DFT results

HfN in Fm-3m, free-standing 0.68 nm thick (100) film, 3 atomic layers, 300 K, current along [011] by PBEsol on rescaled r²SCAN geometries (remark: not checked against measurements) → ballistic conductance per unit width at E − EF = -0.2 eV 6.89 G₀/nm, ballistic conductance per unit width at E − EF = -0.1 eV 7.67 G₀/nm, ballistic conductance per unit width at E − EF = +0.1 eV 9.16 G₀/nm, ballistic conductance per unit width at E − EF = +0.2 eV 9.32 G₀/nm